Calculated properties

crystal & space group & case & theory & remark & result & measured \\
\hline
TaNbRu2 & P4/mmm, #123 & (110) surface, film 6.5 angstroms in thickness & DFT-PBE & - & specific surface energy 2.37 J/m2 & - \\
HfTiGe2 & Amm2, #38 & - & PET-MAD-S 1.6 (machine-learned potential) & - & G_VRH 38.45 GPa; isotropic Young's modulus in the Voigt–Reuss–Hill (VRH) scheme 104.1 GPa; polycrystalline Poisson's ratio ν (Hill average) 0.354; longitudinal sound speed in the polycrystalline material 4.346 km/s; transverse wave speed c_T in a polycrystalline solid 2.066 km/s; Debye temperature (elastic) 268.4 K & - \\
Al2NP & P3m1, #156 & (11-20) surface, film 6.9 angstroms in thickness & HSEsol & - & CBM depth below vacuum 3.46 eV & - \\
LaScTe & P4/nmm, #129 & (100) surface, film 11.1 angstroms in thickness & DFT (r2SCAN) & - & work function 3.05 eV & - \\
FeSi-type OsSi & - & (001) surface, film 4.8 angstroms in thickness & PW91 & doubtful: it includes the strain energy of another functional's geometry & specific surface energy 2.37 J/m2 & - \\
CdMg3SeTe3 & Pmm2, #25 & - & DFT-PBEsol & - & formation energy per atom -0.77 eV per atom & - \\
tetragonal CsAuCl3 perovskite & - & neutral V_Au (2-fold site), 30-atom supercell & DFT-PBE & - & calculated max. energy gap near E_F 1.320 eV; calculated energy separation between the highest filled and lowest empty states 0.000 eV & - \\
Nb3Mn8Al & P3m1, #156 & - & DFT-PBE & - & formation energy per atom -0.22 eV per atom & - \\
Zr2Hf4C5N & C2, #5 & - & DFT-PBE & - & electronic DOS in a window of about ±0.4 eV centered on the Fermi energy 0.160 states/eV per atom; energy relative to the composition-weighted average of ZrHf2N3 and ZrHf2C3 in their Immm forms -39.05 meV atom⁻¹ & - \\
W2Mo2Te5SSe2 & Cm & neutral Te vacancy (site 5 of 5), 24-atom cell & PBEsol0 & - & calculated max. energy gap near E_F 1.393 eV; calculated energy separation between the highest filled and lowest empty states 1.393 eV & - \\
TaWCo6 & P-6m2 & - & DFT-PBEsol & - & electronic DOS in a window of about ±0.4 eV centered on the Fermi energy 0.919 states/eV per atom & - \\
SrN2 & I4/mmm, #139 & neutral H_i, in the nitrogen-rich limit, using a cell of 24 atoms & r2SCAN+D3(BJ) & doubtful: it includes the strain energy of another functional's geometry & E_f 0.66 eV & - \\
CoAg & P-6m2, #187 & (11-20) surface, film 5.4 angstroms in thickness & DFT-PBE & doubtful & electronic DOS in a window of about ±0.2 eV centered on the Fermi energy 1.222 states/eV per atom & - \\
Ba2ZrSnO6 & Fm-3m, #225 & Nb_Sn, substituted fraction x = 1/4 & DFT (r2SCAN) & - & a-axis lattice constant 8.329 Å; mean distance between the dopant and its 6 nearest neighbours 2.051 Å; change in cell volume per atom -0.100 % & - \\
NaFeO2 & R-3m & - & DFT (LDA) & - & total magnetic moment per atom 0.25 μ_B/atom & - \\
MoRe & R-3m, #166 & (10-10) surface, film 6.4 angstroms in thickness & DFT-PBE & - & calculated energy gap 0.00 eV & bulk MoRe (phase not stated): band gap 0 eV (a metal, no gap) \\
CaNi2Si2 & I4/mmm, #139 & (100) surface, film 8.0 angstroms in thickness & PET-OMat-S (machine-learned potential) & - & specific surface energy 1.29 J/m2 & - \\
chalcopyrite CuInSe2 & I-42d, #122 & - & DFT-PBEsol & - & formation energy per atom -0.41 eV per atom & formation enthalpy -0.52 eV/atom \\
NiPdSi & F-43m, #216 & (110) surface, film 7.8 angstroms in thickness & DFT-PBE & - & specific surface energy 1.31 J/m2 & - \\
GdRuPdSi2 & I-4m2, #119 & (100) surface, film 6.1 angstroms in thickness & DFT (r2SCAN) & doubtful & electronic DOS in a window of about ±0.2 eV centered on the Fermi energy 0.508 states/eV per atom; spin polarisation near the Fermi level 16.15 % & - \\
BiSbSeTe2 & R3m, #160 & atomically thin sheet, 2-layer-thick film & DFT (LDA) & doubtful & CBM depth below vacuum 5.31 eV & - \\
stannite-type Cu2ZnGeTe4 & - & Cd_Cu, substituted fraction x = 1/8 & DFT (LDA) & doubtful: it includes the strain energy of another functional's geometry & substitution energy -0.03 eV & - \\
hexagonal-diamond Ge & P6_3/mmc, #194 & (0001) surface, 9.9-Å-thick slab passivated with hydrogen & rSCAN & - & IP 4.47 eV & - \\
NaSb & P2_1/c, #14 & (001) surface, film 11.2 angstroms in thickness & DFT-PBE & - & mean NN distance 3.057 Å; z_max − z_min of the slab's atomic positions 9.640 Å; shortest nearest-neighbor distance 2.894 Å & - \\
YSc6InN8 & Cmmm, #65 & neutral In_Sc (site 2 of 3), vs. pure elements, 32 atoms/cell & PET-MAD-S 1.6 (machine-learned potential) & - & E_f 4.51 eV & - \\
MgCu2 & Fd-3m & Ag substituting for Cu, 1 in 16 & DFT (r2SCAN) & doubtful: it includes the strain energy of another functional's geometry & substitution energy 0.31 eV & - \\
MoOSe & P2_13, #198 & In_Mo, 12.5% In doping & DFT-PBEsol & - & a-axis lattice constant 5.628 Å; mean distance between the dopant and its 3 nearest neighbours 2.405 Å; change in cell volume per atom 3.586 % & - \\
In2GaAlSe6 & Cm, #8 & atomically thin sheet, 1-layer-thick film & HSE06@PBE & - & calculated energy gap 1.92 eV & - \\
NbTa2VSe8 & P-1, #2 & - & DFT-PBEsol & not the ground state & electronic DOS in a window of about ±0.4 eV centered on the Fermi energy 0.607 states/eV per atom; spin polarisation near the Fermi level 12.76 %; highest spin moment of any atom 1.343 μ_B; energy relative to the composition-weighted average of NbV3Se8 and NbTa3Se8 in their C2/m forms 0.479 meV atom⁻¹ & - \\
LaYAl2O6 & R32 & neutral Y vacancy, 40-atom cell & DFT (LDA) & - & cell spin magnetic moment 2.952 μ_B; highest spin moment of any atom 0.329 μ_B & - \\
MgZn3O4 & Pm-3m, #221 & - & DFT-PBEsol & - & average volume per atom 9.7 A^3/atom & - \\
SiSe2 & I-42d & (110) surface, 10.6 Å film & DFT (r2SCAN) & - & CBM depth below vacuum 4.22 eV & - \\